Simulation summary

| Formula | Space group | Functional | Result |
|---|---|---|---|
| K₂PtC₂ | No. 164 | DFT (r2SCAN) | zz component of the K electric-field-gradient tensor in its principal axis system 2.69 ×10²¹ V/m²; EFG asymmetry parameter η at the K site 0.00; K quadrupolar coupling magnitude 3.93 MHz; highest pure quadrupole resonance frequency of potassium 1.96 MHz; zz component of the C electric-field-gradient tensor in its principal axis system -4.61 ×10²¹ V/m²; EFG asymmetry parameter η at the C site 0.00 |
| MgMnTi(PO₄)₃ | No. 9 | r2SCAN+U | zz component of the Mg electric-field-gradient tensor in its principal axis system -1.09 ×10²¹ V/m²; EFG asymmetry parameter η at the Mg site 0.73; Mg quadrupolar coupling magnitude 5.24 MHz; highest pure quadrupole resonance frequency of magnesium 1.45 MHz; zz component of the Mn electric-field-gradient tensor in its principal axis system -7.61 ×10²¹ V/m²; EFG asymmetry parameter η at the Mn site 0.46 |
| Cs₃Na₂TiP₃ | No. 64 | r2SCAN+rVV10 | zz component of the Ti electric-field-gradient tensor in its principal axis system 3.94 ×10²¹ V/m²; EFG asymmetry parameter η at the Ti site 0.22; Ti quadrupolar coupling magnitude 23.5 MHz; highest pure quadrupole resonance frequency of titanium 5.01 MHz |
| NbCr₃Ga₂C₂ | No. 156 | DFT (r2SCAN) | zz component of the Nb electric-field-gradient tensor in its principal axis system 3.36 ×10²¹ V/m²; EFG asymmetry parameter η at the Nb site 0.00; Nb quadrupolar coupling magnitude 26.0 MHz; highest pure quadrupole resonance frequency of niobium 4.34 MHz |